Task: estimate the r2SCAN+rVV10 result for CsCl-type HoMg(110) on top of bixbyite-type Pr2O3(110) (remark: this method failed a lab check: work of separation).
Answer: work of separation 1.38 J/m²